DFT results

Task: estimate the PBE result for a monoclinic Hf4AuCu(1 0 0) slab (space group #12) (slab thickness = 11.4 Å).
Answer: surface energy 2.65 J/m2

Task: estimate the PET-OMat-S (machine-learned potential) result for the (10-10) surface of wurtzite AlN (space group P63mc) (8.0 Å film).
Answer: surface energy 2.14 J/m2

Task: estimate the PBEsol result for a trigonal Cd2ZnTe3(11-20) slab (space group #156) (slab thickness = 4.5 Å).
Answer: ionization energy 5.39 eV

Q: What does LDA (VWN) give for a sheet of YCl (space group R-3m) (2 layers)?
A: The calculated band gap is 0.00 eV.

Task: estimate the PBEsol result for monoclinic InGaAlN3 (space group #4).
Answer: volume 12.2 Å³/atom

Q: What does PBEsol give for a trigonal GaAlInP3(11-20) slab (space group #156) (slab thickness = 7.9 Å)?
A: The electron affinity is 4.20 eV.

Task: estimate the PET-MAD-S 1.6 (machine-learned potential) result for a hexagonal ordered Hf0.25Zr0.75(0001) slab (space group #194) (slab thickness = 10.2 Å).
Answer: surface energy 1.86 J/m2

Q: What does LDA give for the (0001) surface plane of rhombohedral yttrium oxide (Y2O3) (space group #167) (slab thickness = 7.5 Å)?
A: The electron affinity is 1.63 eV.
Experimentally, Y2O3 (Ia-3) has an electron affinity of 1.84 eV.

Task: estimate the rVV10 result for a sheet of molysite (FeCl3) (space group R-3) (2 layers) (remark: not the ground state).
Answer: cleavage energy 0.26 J/m2

Task: estimate the LDA result for the (11-20) surface of TiMoN2 (space group P-6m2) (5.7 Å film).
Answer: work function 3.96 eV

Q: What does LDA give for a rhombohedral ordered Ga0.5Al0.5Sb(11-20) slab (space group #160) (slab thickness = 4.3 Å)?
A: The electron affinity is 3.96 eV.

Q: What does CHGNet 0.3.0 (machine-learned potential) give for CuNi2O4 (space group Fd-3m)?
A: The volume is 10.0 Å³/atom.

Q: What does PBE give for orthorhombic Ta2NbVN4 (space group #38)?
A: The energy of formation is -1.14 eV/atom.

Q: What does MS2 give for cubic AlAg3 (space group #221)?
A: The calculated band gap is 0.00 eV.

Q: What does optB88-vdW give for tetragonal Ga2PN (space group #115)?
A: The energy of mixing from GaP and GaN in the F-43m structure is 233.8 meV/atom.

Task: estimate the r2SCAN result for monoclinic In3AlGa4As8 (space group #6) (remark: doubtful: it includes the strain energy of another functional's geometry).
Answer: energy of formation -0.43 eV/atom